clean (100) surface of germanium with p(2×2) ordering of buckled dimers, surface Ge atom (bonded to 3 Ge, and to N of the adsorbate; 0.5 Å below the adsorbate-free surface's top heavy atom; one of 2 alike) beside the adsorbed product of the step Hf(NMe2)4 → Hf(NMe2)3* + NMe2*, surface coverage 0.78 nm⁻²; r²SCAN on r²SCAN+rVV10 geometries (remark: the product may have lower forms); Bader charge of Ge (ground state) 0.52 e; Bader charge of Ge (with the core hole, counting its charge) 0.27 e; range of the initial-state Ge 3d5/2 shifts over the like atoms (highest less lowest) 0.29 eV